compound; symmetry; system; method; remark; result
SrHOCl; P63mc, no. 186; biaxially strained by +2.25% in the (11-20) plane; PBEsol; doubtful; hole effective mass (harmonic mean over directions) 1.774 m_0
Mg5HgS4Se2; P3m1; -4.5% biaxial strain in the (11-20) plane; PBEsol; -; atomic volume 23.3 A^3/atom
Sr3CoC3P2N; Pm; -; PBEsol; -; hole effective mass (harmonic mean over directions) 0.678 m_0
Cs4HClBr2; P2/m, no. 10; -; r2SCAN-L; -; atomic volume 42.7 A^3/atom
Ti6CoZn; I4/mmm; -; PBEsol; -; enthalpy of formation -0.13 eV per atom
LiAg2SbCl6; R3; -; WC; -; electron effective mass 1.01 m_0
CrAs2 (chromium diarsenide); Pnn2, no. 34; at a pressure of 2.5 GPa; PBEsol; -; total magnetic moment per atom 0.00 μB per atom
Ta4V2C3N3; P3m1, no. 156; -; HSE06; -; enthalpy of formation -0.72 eV per atom